First-principles data

Calculations on the point defect Vac_Mg (q = 0) (site 2 of 5) in ZrMg14Ca in P4/mmm, No. 123 (32-atom host supercell, chemical potentials taken from the elemental phases) with r²SCAN yield an E_form of 0.95 eV.
Calculations on a neutral As vacancy (site 6 of 6) in In3Ga4PAs6 in R3m (42-atom cell, from the pure elements) with PET-OMat-S (machine-learned potential) yield an E_form of 1.77 eV.
With HSE, we obtain for the point defect Vac_Sr (q = 0) (16-fold site) in Ag2Au9Sr3 in C2/m, No. 12 (28-atom host supercell, chemical potentials taken from the elemental phases) (remark: doubtful: it includes the strain energy of another functional's geometry) an E_form of 3.41 eV.
Calculations on the point defect Ge_Pd (q = 0) in Ga3PdCa3Ge2 in P31m, No. 157 (54-atom host supercell, chemical potentials taken from the elemental phases) with HSE (remark: doubtful: it includes the strain energy of another functional's geometry) yield an E_form of 1.10 eV.